Calculated properties

compound & symmetry & system & functional & remark & result \\
\hline
quartz (SiO2) & P3221 & nearest-neighbor S_O–P_Si pair, in its lowest form at each charge & HSE06 hybrid DFT & the pair may not be bound; not checked against measurements & relaxation volume (charge +2, Fermi level at the valence band top) -3.0 Å³; relaxation volume (charge +2, Fermi level at the conduction band bottom) 30.6 Å³ \\
wurtzite ZnS with Mg on 25% of the cation sites & - & stress-free, one quasi-random Zn36Mg12S48 cell & DFT-LDA & not checked against measurements & static permittivity perpendicular to c (at fixed strain) 8.03; static permittivity along c (at fixed strain) 8.53; optical permittivity perpendicular to c 5.55; optical permittivity along c 5.67 \\
uncovered (110) face of tungsten & - & band of the skeletal bend at C bonded to three C and Ru (mixed with the rock of CH3 bonded to C; the highest in wavenumber of 3 such; one mode per cell) at the reacting site after the step Ru(dmbd)(CO)3 → Ru(dmbd)(CO)2* + CO* (dmbd = 2,3-dimethylbutadiene), 1.1 nm² cell & r²SCAN+rVV10 & such values missed their lab check in r2SCAN+rVV10; the product may have lower forms & harmonic wavenumber 592 cm-1; harmonic wavenumber with D in place of H 506 cm-1 \\
reaction CoCp(CO)2* → CoCp(CO)* + CO* on Co/Si-terminated CoSi(100) precovered with 2.6 N(CH3)2 per nm² & - & 1.56 nm² cell & harmonic transition-state theory on rev-vdW-DF2 & this method missed its lab check on clean surfaces' barriers; no saddle, as the path falls straight to the products; may be too fast, as any rise to the separated fragments isn't counted & log10 of the reaction probability per collision from the gas (300 °C, if the layer doesn't block it) 0.0 \\
interstitial H near the interface of Si3N4 on the polar faces of GaN & - & 3.7 Å into the GaN from interface 1, the Ga face, (0001), of GaN against Si3N4, bonded to 1 N at charge +1, bonded to 2 Ga at charge -1 & r2SCAN meta-GGA & one site in one model; a metastable level in HSE06; the H stays a proton, with its electrons on the stack's own atoms; its depth differs with its charge; the same calculation in HSE06 missed its lab check & transition level above valence band of GaN (0/-1) 1.84 eV \\
amorphous phase of GeSe2 & - & one H2 molecule, at one cell's bottleneck, in a ring of 11 Ge and 11 Se atoms, centred 2.54 Å from the nearest atom of the undisturbed glass, closest contact H to Se 2.60 Å, at the transition state & r²SCAN+rVV10 & a learned potential made the glass & Bader charge of the molecule -0.03 e; bond length in the molecule 0.747 Å; largest displacement of an atom of the glass 0.29 Å; strain energy of the glass 0.07 eV \\
non-crystalline SiO2 layer over a non-crystalline InGaZnO4 underlayer & - & Ga vacancy with added 2 H (charge -1; 2.4 Å into the amorphous InGaZnO4 from the interface; nearest its centre are H at 1.3 Å, H at 1.4 Å and O at 1.6 Å) in a stack & PBEsol on HSE06 geometries & atoms' shifts narrowly missed their lab check; one small model of the interface; includes a wider rearrangement of the stack; atoms move off their sites & initial-state O 1s binding-energy shift caused by the defect (one atom 4.4 Å from the defect's centre) -0.03 eV \\
BN & F-43m & Mg_B, charge 0, spin 1/2, about C3v symmetry, nucleus: B with 4 N at 1.50 to 1.59 Å, 3.23 Å from the atom with the most spin, mean of 6 alike & HSE06 hybrid DFT & the sign means little, as η is near 1 & quadrupole coupling eQVzz/h of ¹¹B -0.58 MHz; field-gradient asymmetry η 0.96 \\
an O vacancy near the interface of amorphous Al2O3 on monolayer MoS2 & - & 6.2 Å into the amorphous Al2O3 from interface 1, total charge 0, reaction: the O vacancy + H2 → 2 H on its cations & r²SCAN+rVV10 & one path at one site in one model; may include a change elsewhere in the stack; the H2 is bound to the site; the climb out of an intermediate well exceeds this barrier; more than one step, with one saddle converged; not checked against measurements & forward barrier 0.09 eV \\
In-Ga-Zn oxide (amorphous, 1:4:1 metal atomic ratio) & - & O atom (neighbours In at 2.08 Å (which has 5 O), In at 2.12 Å (5 O), In at 2.12 Å (6 O); 2.32 Å from the defect) at an O vacancy (charge +2; the missing O was bonded to 3 In and 1 Ga; nearest metals In at 2.4 Å, In at 2.5 Å, In at 2.5 Å, Ga at 2.5 Å and Ga at 3.2 Å) & r²SCAN with half a core hole & such values missed their lab check; a learned potential made the glass; includes a lasting rearrangement of the glass & shift of the onset of the O K-edge absorption (relative to the same atom without the defect) -0.67 eV; shift of the centroid of the O K-edge absorption (relative to the same atom without the defect) -0.44 eV \\
zinc and titanium co-doped AlN, hexagonal BN-like polymorph with planarity enforced, 16.7% and 16.7% of cation sites respectively & - & clamped to the wurtzite phase's (0001) plane at +1% biaxial strain, one quasi-random Al32Zn8Ti8N48 cell & r²SCAN+rVV10 & not checked against measurements & energy relative to the wurtzite film 260.7 meV per formula unit \\
subsurface phosphorus occupying an interstitial position in Cu(100) & - & 1.7 P atoms/nm², most stable site 2.15 to 4.3 Å deep & rev-vdW-DF2 & - & vibrational frequency of P in the fixed host (lowest of three modes) 292 cm⁻¹; vibrational frequency of P in the fixed host (middle of three modes) 343 cm⁻¹; vibrational frequency of P in the fixed host (highest of three modes) 428 cm⁻¹ \\
uncovered (0001) face of cobalt & - & surface Co atom (bonded to 9 Co, and to N of the adsorbate; 0.1 Å above the adsorbate-free surface's top heavy atom; one of 3 alike) beside the adsorbed product of the step Ti(NMe2)4 → Ti(NMe2)3* + NMe2*, coverage 1.19 per nm² & r²SCAN ΔSCF on r²SCAN+rVV10 geometries & its lab check passed, but had no case like this; its calibration, in a metal, may not carry over; the product may have lower forms; about the mean of a spin-split line & core-level Co 2p3/2 binding energy (from the Fermi level, calibrated to one measured line) 778.36 eV \\
Hf(cyclo[CCHCHCHCH])(NH) adsorbed on Hf/N-terminated HfN(100) & - & - & RPBE//rev-vdW-DF2 & the same calculation in rev-vdW-DF2 missed its lab check & formation energy (against Hf(s), CH4(g), NH3(g) and H2(g)) 5.04 eV \\
gaseous CF2ICF2I & - & name: tetrafluoro-1,2-diiodoethane & binary-encounter-Bethe (BEB) theory on G0W0 levels//ωB97X-D3(BJ) & not checked against measurements & electron energy at the peak of the ionization cross section 78 eV \\
B1-phase ZnS with Mg occupying 50% of cation sites & - & stress-free, one quasi-random Zn24Mg24S48 cell & HSE06 on r²SCAN+rVV10 geometries & the same calculation in r2SCAN+rVV10 missed its lab check & energy relative to the wurtzite phase 299.4 meV per formula unit \\
β-Si3N4 & P63/m & S on N's site, 2c (on the threefold axis) N site, charge -1, no free-carrier scattering, 1e20 defects/cm³ & r²SCAN + T-matrix and Boltzmann transport & this method missed its lab check on dopants that give free carriers; the defect's scattering is probably a little low; this method makes the pure crystal's conductivity far too high & mean phonon-defect scattering rate from the force-constant change alone (2 THz) 0.52 ns⁻¹; mean phonon-defect scattering rate from the force-constant change alone (3 THz) 7.6 ns⁻¹; mean phonon-defect scattering rate from the force-constant change alone (4 THz) 9.5 ns⁻¹; mean phonon-defect scattering rate from the force-constant change alone (6 THz) 140 ns⁻¹; mean phonon-defect scattering rate from the force-constant change alone (8 THz) 140 ns⁻¹; mean phonon-defect scattering rate from the force-constant change alone (12 THz) 130 ns⁻¹ \\
uncovered (111) face of aluminum & - & C atom (in C5H7CuO2; bonded to O and 2 C; one of 2 alike) of the adsorbed product of the step Cu(acac)2 → Cu(acac)* + acac*, coverage 0.91 per nm² & r²SCAN on r²SCAN+rVV10 geometries & the product may have lower forms; a charge-transfer final state, so the main line may lie higher & Bader charge of C (with the core hole, counting its charge) -0.38 e; adsorbate's gain of Bader electrons with the core hole (which overstates the charge transfer) 1.10 \\
Al2O3/Si(001) interface with B substituting the Si of a dangling bond backed by two Si and one O & - & 0.6 Å into the Si from interface 1, the upper (001) face of Si against Al2O3 & r2SCAN meta-GGA & one site in one model; not checked against measurements & passivation reaction energy (negative if exothermic) exchanging atoms with α-rhombohedral B and Si (Fermi level at mid-gap of Si) -0.17 eV \\
amorphous In-Ga-O with In:Ga = 1:2 & - & In atom (neighbours O at 2.12, 2.13, 2.15, 2.15, 2.31 and 2.33 Å; nearest metal Ga at 3.11 Å; 4.89 Å from the defect) at an O vacancy (charge +1; the missing O was bonded to 1 In and 2 Ga; nearest metals Ga at 1.6 Å, In at 1.8 Å, Ga at 2.6 Å, Ga at 3.3 Å and In at 3.4 Å) & r2SCAN meta-GGA & a learned potential made the glass; this form is never the stable one in HSE06 & net s spin on the atom (in its PAW sphere) 0.001 electrons; net p spin on the atom (in its PAW sphere) 0.001 electrons; net d spin on the atom (in its PAW sphere) 0.001 electrons \\
alpha-MoO3 & Pnma & Br on O's site, on the 4c site with 1 Mo neighbours at a mean 1.67 Å & HSE06 hybrid DFT & a lower state may be missing; the host's gap is unsure; this method missed its lab check & transition level above valence band (+1/0) 2.43 eV; transition level below conduction band (+1/0) 1.09 eV \\
Mg-substituted polar orthorhombic Hf0.5Zr0.5O2 with Mg on 3.12% of cation sites and 1.56% of the O sites vacant to compensate it & - & (001) film at +1% biaxial strain, one quasi-random Zr16Hf15MgO63 cell, uniform polarization reversal with oxygen crossing the cation planes, through Pbcm & HSE06 on r²SCAN+rVV10 geometries & not checked against measurements & switching barrier 178.3 meV per formula unit \\
thermal ALD of Mo on Mo(321) from MoO2(acac)2, then H2O & - & doses: 10 Pa for 2 s then 100 Pa for 10 s, with 5 s purges, acac: acetylacetonate & a mean-field microkinetic model on rev-vdW-DF2 (worse than guessing on published processes) & this model missed its lab check; every site acts as a step edge in the model; the precursor already loosens a ligand as it lands; the model has no sink for the precursor's carbon, so any that stays limits growth; saturation is unsure, as dense layers rebuild the surface; no growth of Mo, with solid C favoured; that may be false, as this functional puts deposition too far uphill & net Mo growth per cycle (100 °C) 0.00 atoms/nm²; net Mo growth per cycle (200 °C) 0.00 atoms/nm² \\
zinc-blende GaAs & F-43m & Hf on Ga's site, neutral, 1 unpaired electron & r²SCAN + T-matrix and Boltzmann transport & this method missed its lab check; leaves out scattering by the defect's spin or reorientation; the force constants are rough; sensitive to a small gap between the defect's levels & threshold defect concentration (lowering the lattice thermal conductivity at 300 K by 10%) 5e+18 cm⁻³; threshold defect concentration (lowering the lattice thermal conductivity at 300 K by 50%) 1e+20 cm⁻³ \\
zinc-blende GaP & F-43m & N on P's site next to a vacancy of Ga, charge -2, spin 1/2, about C1 symmetry, nucleus: P with 3 Ga at 2.33 to 2.37 Å, 3.44 Å from the atom with the most spin & HSE06 hybrid DFT & the isotropic part lacks core polarization & principal ³¹P hyperfine value (smallest in size) 360 MHz; principal ³¹P hyperfine value (middle in size) 364 MHz; principal ³¹P hyperfine value (largest in size) 629 MHz \\
anatase TiO2 & - & V_Ti, net spin 2 μB at charge 0 and 1 μB at charge -1, in a metastable form at charge -1 & HISS & one charge is never the lowest (negative U); the host also self-traps holes; such values missed their lab check & vertical emission energy if radiative (hole capture at charge -1) 0.82 eV \\
a single Pt adatom at a B step (with a triangular microfacet) of Os(0001) & - & - & transition-state theory on PBEsol with r²SCAN+rVV10's prefactor & the same calculation in r2SCAN+rVV10 missed its lab check on barriers & rate per path of descending the step by a hop (25 °C) 4.9e+06 s⁻¹; rate per path of descending the step by a hop (100 °C) 5.8e+07 s⁻¹; rate per path of descending the step by a hop (250 °C) 9.7e+08 s⁻¹; rate per path of descending the step by a hop (400 °C) 4.6e+09 s⁻¹ \\
homogeneous gas-phase protolytic reaction between BH(CH3)2 and H2 producing BH2CH3 and CH4 & - & - & ωB97M-V//ωB97X-D3(BJ) & this method missed its lab check on activation energies & activation enthalpy at 298 K (from separated reactants, singlet path) 99.9 kJ/mol \\
In-Ga-Zn oxide (amorphous, 1:3:6 metal atomic ratio) & - & O atom (bonded to 2 Ga; to 2 Ga and 1 Zn without the defect; 1.68 Å from the defect) at interstitial H (charge -1; as a hydroxyl; nearest metals Zn at 2.4 Å, Zn at 2.4 Å, Ga at 2.6 Å, In at 2.7 Å and Ga at 3.0 Å) & LAK on r²SCAN geometries & such values missed their lab check; a learned potential made the glass; metals trap two of the electrons, and in HSE06 such forms are almost never as stable as charge +1; includes a lasting rearrangement of the glass & quadrupole coupling C_Q of ¹⁷O -4.52 MHz \\
amorphous In-Zn-O with In:Zn = 5:1 & - & O atom (neighbours Zn at 1.94 Å (which has 4 O), Zn at 1.98 Å (4 O), In at 2.21 Å (6 O), In at 2.26 Å (5 O); 2.57 Å from the defect) at interstitial H (charge -1; as H on metal; nearest metals Zn at 1.7 Å, In at 2.0 Å, Zn at 2.5 Å, Zn at 3.2 Å and In at 3.3 Å) & LAK ΔSCF on r²SCAN geometries & not checked against measurements; a learned potential made the glass; usually not the lowest form at this charge; without the cell's charged background, about 0.2 eV higher per unit of positive charge & core-level O 1s binding-energy shift (relative to its element's mean in the defect-free film) -0.29 eV \\
Ga2O3 (amorphous) & - & O atom (bonded to 3 Ga; to 2 Ga without the defect; 2.08 Å from the defect) at interstitial H (charge -1; as H on metal; nearest metals Ga at 1.5 Å, Ga at 2.5 Å, Ga at 2.8 Å, Ga at 3.2 Å and Ga at 3.4 Å) & r2SCAN meta-GGA & such values missed their lab check; a learned potential made the glass; usually not the lowest form at this charge & quadrupole coupling C_Q of ¹⁷O 5.84 MHz; field-gradient asymmetry η 0.75 \\
amorphous phase of La2Hf2O7 & - & reaction La-O + HF → La-F + H-O of one molecule with one La-O bond, at one 2.58 Å bond picked as typical, with the attacked La bonded to 9 O, and the leaving O to 2 Hf and 2 La at angles of 92°, 98° and 140° to the bond, in the product & r²SCAN+rVV10 & a learned potential made the glass; other bonds change too; the molecule falls apart with no barrier; the attacked bond doesn't fully break & Bader charge of the attacked La 2.23 e; Bader charge of the leaving O -1.37 e; Bader charge of the molecule's F -0.80 e; Bader charge of the transferred H 0.63 e \\